hybrid DFT (HSE06) gives θ-tantalum nitride (#187) a density of states within about 0.4 eV of the Fermi energy of 0.025 states/eV per atom. r2SCAN+rVV10 predicts that Mo3VTe8 (#25) has a density of states within about 0.4 eV of the Fermi energy of 0.339 states/eV per atom, an electron spin polarization in an energy window around EF of -11.90 % and a max. atomic spin moment ms of 1.243 μ_B. DFT (r2SCAN) predicts that a Nb-on-Ta substitution (4-fold site) in Ta5B2Ge (#69) (site fraction 1/20) has a density of states within about 0.4 eV of the Fermi energy of 0.306 states/eV per atom. DFT (r2SCAN) predicts that a neutral Ge vacancy (next to 3 Si and 1 Sn) in SnSi2Ge3 (P21) (24-atom cell) has a density of states within about 0.4 eV of the Fermi energy of 0.188 states/eV per atom. DFT (r2SCAN) predicts that Ta6Co12AsP11 (#157) has a density of states within about 0.4 eV of the Fermi energy of 0.543 states/eV per atom. AM05 gives VIrCoGa (F-43m) a density of states within about 0.4 eV of the Fermi energy of 0.672 states/eV per atom, an electron spin polarization in an energy window around EF of 62.03 % and a max. atomic spin moment ms of 1.321 μ_B. r2SCAN+SOC predicts that a P-on-O substitution (next to 4 La) in La2Ir2O7 (#227) (site fraction 1/28) has a density of states within about 0.4 eV of the Fermi energy of 0.332 states/eV per atom. DFT (PBEsol) gives a neutral Sb vacancy defect in Mg3Pd4Sb (#166) (supercell size: 32 atoms) a density of states within about 0.4 eV of the Fermi energy of 0.390 states/eV per atom. SCAN predicts that RuCo2Ni2RhAl6 (#25) has a density of states within about 0.4 eV of the Fermi energy of 0.296 states/eV per atom, an electron spin polarization in an energy window around EF of 13.76 % and a max. atomic spin moment ms of 0.999 μ_B. DFT (r2SCAN) predicts that neutral Sc on the Al site (6-fold site) in Sc3NiAl5 (#157) (supercell size: 27 atoms) has a density of states within about 0.4 eV of the Fermi energy of 0.421 states/eV per atom. DFT (r2SCAN) predicts that a neutral V-on-Cr antisite in V2MoCr (Fm-3m) (32-atom cell) has a density of states within about 0.4 eV of the Fermi energy of 1.030 states/eV per atom. rMS-RPBEl predicts that Sc6PtCu5 (#65) has a density of states within about 0.4 eV of the Fermi energy of 0.676 states/eV per atom. hybrid DFT (HSE06) gives a neutral Mo vacancy defect in VNbMo2O10 (#99) (supercell size: 28 atoms) a density of states within about 0.4 eV of the Fermi energy of 0.079 states/eV per atom, an electron spin polarization in an energy window around EF of -100 %, a net μ_spin per cell of 2 μ_B and a max. atomic spin moment ms of 0.357 μ_B. r2SCAN+D3(BJ)-ATM gives a neutral N vacancy defect in Sr2N2Cl (#15) (supercell size: 30 atoms) a density of states within about 0.4 eV of the Fermi energy of 0.365 states/eV per atom. r2SCAN+rVV10 predicts that Mn substituting for Mg in MgScZr2C (P4/mmm) (1 in 8) has a density of states within about 0.4 eV of the Fermi energy of 0.595 states/eV per atom, an electron spin polarization in an energy window around EF of -3.03 %, a net μ_spin per cell of 3.727 μ_B and a max. atomic spin moment ms of 4.427 μ_B. DFT (PBEsol) gives a neutral Sn self-interstitial in AuSn5Sb4 (#139) (supercell size: 30 atoms) a density of states within about 0.4 eV of the Fermi energy of 0.478 states/eV per atom.